Calculated properties

With PET-OMAD-S+D3(BJ) (machine-learned potential), we obtain for HfZrGe2O8 [Pmmm] (+1% biaxial strain in the (001) plane) a strain-induced change in total energy of 3.785 meV atom⁻¹ and an average in-plane stress (tensile positive) of 5.399 GPa.

Calculations on Zn₃Si₂GeN₆ [P31m] (+1.6% uniaxial strain along [11-20], other dimensions held) with PET-OMat-S (machine-learned potential) yield a strain-induced change in total energy of 2.406 meV atom⁻¹ and a σ_uniaxial (tensile > 0) of 4.288 GPa.

Calculations on AgAu₂Sn [Pmm2] (+2.4% uniaxial strain along [010]) with DFT-PBEsol (remark: doubtful: the k-mesh, or the interpolation on it, may be too coarse) yield a strain-induced change in total energy of 1.965 meV atom⁻¹ and a σ_uniaxial (tensile > 0) of 0.916 GPa.

Calculations on TiZrS4 [P-3m1] (+1.2% biaxial strain in the (0001) plane) with DFT (LDA) yield a strain-induced change in total energy of 3.052 meV atom⁻¹ and an average in-plane stress (tensile positive) of 2.057 GPa.